Calculated properties

1. Co3Ni12Ir (P4/mmm): DFT (r2SCAN) Co 3d PDOS per atom integrated over occupied states 7.7, normalized first moment of the occupied Co 3d projected density of states about EF -3.08 eV, Ni 3d PDOS per atom integrated over occupied states 8.8, normalized first moment of the occupied Ni 3d projected density of states about EF -2.46 eV, Ir 5d PDOS per atom integrated over occupied states 8.1, normalized first moment of the occupied Ir 5d projected density of states about EF -3.45 eV
2. C16H14FeN5O3S (P-1): r²SCAN+rVV10 Fe 3d PDOS per atom integrated over occupied states 6.3, Fe 3d-band center vs. VBM (occupied states) -2.12 eV, C 2p PDOS per atom integrated over occupied states 2.8, C 2p-band center vs. VBM (occupied states) -5.10 eV, O 2p PDOS per atom integrated over occupied states 4.2, O 2p-band center vs. VBM (occupied states) -5.14 eV